Calculated properties

DFT-HSE06 run on anatase O₂Ti (I4₁/amd), N incorporated on the O sublattice (N_O), net spin 2 μB at charge +3 and 1 μB at charge +2, in a metastable form at charge +3 (remark: one charge is never the lowest (negative U); the host also self-traps holes; such energies were too low in their lab check) finished: optical ionization energy (vertical) for hole detrapping from charge +3 = 2.95 eV
DFT-HSE06 run on monoclinic HfO₂, Li–Ti complex (Liᵢ–Ti_Hf), net spin 1 μB at charge 0 and 2 μB at charge -1 (remark: such energies were too low in their lab check) finished: vertical electron photoionization energy of the defect in charge state -1 = 1.75 eV
DFT-HSE06 run on HfZrO4 (Pc), Si on Hf's site, net spin 1 μB at charge +1 and 0 μB at charge 0 (remark: it has rearranged away from the named sites; the host also self-traps holes; such energies were too low in their lab check) finished: optical ionization energy (vertical) for hole detrapping from charge +1 = 2.64 eV
DFT-HSE06 run on zincblende AsGa (F4̄3m), vacancy–Zn complex (v_As–Zn_Ga), net spin 1 μB at charge -1 and 0 μB at charge -2 (remark: one charge is never the lowest (negative U); such energies were too low in their lab check) finished: vertical electron photoionization energy of the defect in charge state -2 = 0.66 eV, vertical PL energy, valence band hole captured by the defect at q = -2 = 0.69 eV
DFT-r2SCAN run on monoclinic Ga₂O₃, O–H complex (Oᵢ–Hᵢ), net spin 1 μB at charge 0 and 0 μB at charge -1, in a metastable form at charge -1 (remark: one charge is never the lowest (negative U); such energies were too low in their lab check) finished: vertical electron photoionization energy of the defect in charge state -1 = 2.72 eV
DFT-r2SCAN run on C-type O₃Sc₂, F incorporated on the O sublattice (F_O), net spin 0 μB at charge +1 and 1 μB at charge 0 (remark: such energies were too low in their lab check) finished: vertical electron photoionization energy of the defect in charge state 0 = 1.20 eV, vertical PL energy, valence band hole captured by the defect at q = 0 = 3.24 eV
DFT-HSE06 run on cubic O₃Y₂ (Ia3̄), missing Y atom (v_Y), on the Y site with 6 O neighbours at a mean 2.28 Å, net spin 3 μB at charge +2 and 2 μB at charge +1 (remark: the spin is unsure; the host also self-traps holes; such energies were too low in their lab check) finished: optical ionization energy (vertical) for hole detrapping from charge +2 = 1.89 eV
DFT-r2SCAN run on bixbyite In₂O₃, Pd incorporated on the In sublattice (Pd_In), on the In site with 6 O neighbours at a mean 2.18 Å, net spin 0 μB at charge +1 and 1 μB at charge 0 (remark: one charge would lose its carrier to a band; such energies were too low in their lab check) finished: vertical electron photoionization energy of the defect in charge state 0 = 0.94 eV
DD-r²SCAN run on diamond cubic Si (Fd3̄m), F–Pt complex (Fᵢ–Pt_Si), net spin 1 μB at charge 0 and 0 μB at charge -1, in a metastable form at charge -1 (remark: such values missed their lab check) finished: vertical electron photoionization energy of the defect in charge state -1 = 0.31 eV, vertical PL energy, valence band hole captured by the defect at q = -1 = 0.84 eV, optical ionization energy (vertical) for hole detrapping from charge 0 = 1.10 eV
DFT-HSE06 run on zincite (zinc(II) oxide), technetium substitutional on zinc, total magnetization (μB): 3 for q = +2, 4 for q = +1, metastable minimum for q = +2 (remark: such energies were too low in their lab check) finished: vertical electron photoionization energy of the defect in charge state +1 = 1.78 eV, vertical PL energy, valence band hole captured by the defect at q = +1 = 0.76 eV
DD-r²SCAN run on CaF2 (Fm-3m), La on Ca's site, net spin 0 μB at charge -1 and 1 μB at charge -2 (remark: such values missed their lab check) finished: vertical electron photoionization energy of the defect in charge state -2 = 2.09 eV, vertical PL energy, valence band hole captured by the defect at q = -2 = 10.67 eV
DD-r²SCAN run on wurtzite GaN (P63mc), As on N's site next to a vacancy of N, net spin 1 μB at charge 0 and 0 μB at charge -1 (remark: such values missed their lab check) finished: vertical electron photoionization energy of the defect in charge state -1 = 1.34 eV, vertical PL energy, valence band hole captured by the defect at q = -1 = 2.35 eV
DFT-HSE06 run on monoclinic ZrO2 (P21/c), Cd on Zr's site, net spin 2 μB at charge +2 and 1 μB at charge +1 (remark: the same atoms are lower as another defect; the host also self-traps holes; such energies were too low in their lab check) finished: optical ionization energy (vertical) for hole detrapping from charge +2 = 1.51 eV
DFT-r2SCAN run on MgO (Fm3̄m), Pt incorporated on the Mg sublattice (Pt_Mg), net spin 1 μB at charge -1 and 0 μB at charge -2 (remark: such energies were too low in their lab check) finished: vertical electron photoionization energy of the defect in charge state -2 = 3.26 eV, vertical PL energy, valence band hole captured by the defect at q = -2 = 2.43 eV
DD-r²SCAN run on theta-Al₂O₃, Si incorporated on the Al sublattice (Si_Al), on the Al site with 4 O neighbours at a mean 1.77 Å, net spin 1 μB at charge 0 and 0 μB at charge -1 (remark: one charge is never the lowest (negative U); a lower electronic state was found; such values missed their lab check) finished: vertical electron photoionization energy of the defect in charge state -1 = 3.18 eV, vertical PL energy, valence band hole captured by the defect at q = -1 = 5.47 eV
DD-r²SCAN run on rutile O₂Sn (P4₂/mnm), N incorporated on the O sublattice (N_O), net spin 1 μB at charge 0 and 0 μB at charge -1 (remark: such values missed their lab check) finished: vertical electron photoionization energy of the defect in charge state -1 = 1.85 eV, vertical PL energy, valence band hole captured by the defect at q = -1 = 2.14 eV
HISS run on wurtzite AlN, vacancy–Ge complex (v_N–Ge_Al), net spin 1 μB at charge -1 and 0 μB at charge -2, in a metastable form at charge -2 (remark: one charge is never the lowest (negative U); a lower electronic state was found; such values missed their lab check) finished: vertical electron photoionization energy of the defect in charge state -2 = 1.99 eV, vertical PL energy, valence band hole captured by the defect at q = -2 = 4.63 eV